Simulation summary

At the r2SCAN meta-GGA level, Se6SnTaTi (space group #156) shows a density of states within about 0.2 eV of the Fermi level of 0.323 states/eV per atom.
According to r2SCAN meta-GGA, Au7Cu2In2 (space group #12) has a mean distance from the Cu site to its 11 nearest neighbours of 2.952 Å.
According to OFR2, Ge2MoTaTi2 (space group #26) has a calculated band gap of 0.0 eV.
At the HSE06 hybrid DFT level, BBe2HO3 (space group #167) ((0001) biaxial strain, ε∥ = +3%, ε⊥ = 0) shows a mean electron mass of 1.37 m_e.